{"formula": "polar orthorhombic (Pca2_1) Hf0.5Zr0.5O2, La on 6.25% of cation sites, compensating O vacancies on 1.56% of O sites, uncompensated O vacancies on 1.56% of O sites", "case": "σ = 0, Hf15Zr15La2O62 SQS (one configuration), homogeneous P reversal through P4_2/nmc", "xc": "DFT (LDA)", "remark": "not checked against measurements; an electronic state is unsure", "switching barrier [meV per formula unit]": 57.9, "energy of the reversed state relative to the start, with the dopants left in place [meV per formula unit]": 46.0}
{"formula": "N_2O≡Si• dangling bond with added H, near the Si2N2O/Si(001) interface", "case": "3.4 Å from interface 2 on the amorphous Si2N2O side", "xc": "HISS", "remark": "one site in one model; shallow levels aren't counted; a lower structure may be missing; a form with H as a separate proton is probably lower", "stable charge across the gap of Si [e]": 0.00}
{"formula": "amorphous HfO2 surface with an F coverage of 6.7 nm⁻²", "case": "ligand transfer F* + SiCl(CH3)3 → Cl* + SiF(CH3)3, which hands Cl to a top Hf atom (originally bonded to 5 F and 1 O), simulation cell with a 1.19 nm² cross-section parallel to the surface", "xc": "r2SCAN+rVV10", "remark": "this method missed its lab check on barriers; one patch of a glass that a learned potential made; the barrier may be largely the molecule's release from another site; the surface is metastable, as it has a lower form", "activation barrier (from the adsorbed state) [eV]": 1.01, "transition-state energy (relative to the separated reactants) [eV]": 0.11, "reverse barrier (from the adsorbed products) [eV]": 0.94}
{"formula": "amorphous In-Zn oxide (In:Zn = 1:5)", "case": "Zn atom (bonded to 3 O; 3.54 Å from the defect) at an O vacancy with one H 4.0 Å away (charge -1; as H on metal; the missing O was bonded to 4 Zn; the metals nearest to the vacant site are In at 1.9 Å, Zn at 2.0 Å, Zn at 2.0 Å, Zn at 2.0 Å and In at 3.2 Å)", "xc": "LAK on r2SCAN geometries", "remark": "such values missed their lab check; a learned potential made the glass; it may ionize in a larger cell; metals trap two of the electrons, and in HSE06 such forms are almost never as stable as charge +1", "quadrupole coupling C_Q of ⁶⁷Zn [MHz]": 51.1}
{"formula": "non-crystalline In–Ga–Zn oxide with [In]:[Ga]:[Zn] = 1:4:1", "case": "O atom (bonded to 1 In and 2 Ga; 3.24 Å from the defect) at an O vacancy (charge 0; the missing O was bonded to 2 Ga and 1 Zn; nearest metals Ga at 1.5 Å, Ga at 1.6 Å, Zn at 2.2 Å, Zn at 3.6 Å and Zn at 3.6 Å)", "xc": "DFT (r2SCAN)", "remark": "not checked against measurements; a learned potential made the glass; with the core hole its sign may differ", "initial-state O 1s binding-energy shift (relative to its element's mean in the defect-free film) [eV]": 0.12, "initial-state O 1s binding-energy shift (relative to the same atom without the defect) [eV]": 0.02}
{"formula": "hexagonal BN", "case": "N-Mg pair (NB–MgB), at the measured lattice, charge +2, spin 1/2, about C1 symmetry, nucleus: N with 3 N at 1.27 to 1.36 Å, part of the defect, 4.04 Å from the atom with the most spin", "xc": "hybrid DFT (HSE06)", "principal ¹⁴N hyperfine value (smallest in size) [MHz]": -0.11, "principal ¹⁴N hyperfine value (middle in size) [MHz]": 0.20, "principal ¹⁴N hyperfine value (largest in size) [MHz]": -1.20, "core-polarization part of the isotropic ¹⁴N hyperfine coupling [MHz]": 0.28}
{"formula": "amorphous InGaZnO4 of low density (5.53 g/cm³)", "case": "Zn atom (neighbours O at 1.94, 1.97, 1.99 and 2.10 Å; nearest metal Zn at 2.93 Å; 3.66 Å from the defect) at interstitial H (charge +1; as a hydroxyl; nearest metals Ga at 2.3 Å, Zn at 2.3 Å, Zn at 2.7 Å, Ga at 2.8 Å and In at 3.0 Å)", "xc": "HSE06 on r2SCAN geometries", "remark": "such values missed their lab check; a learned potential made the glass; the sign means little, as η is near 1", "quadrupole coupling C_Q of ⁶⁷Zn [MHz]": 21.6, "field-gradient asymmetry η": 0.97}
{"formula": "gaseous Rh(NH2)3F3", "xc": "r2SCAN-D4//ωB97X-D3(BJ)", "remark": "spin-contaminated", "energy of the quartet relative to the doublet [kJ/mol]": 14.7}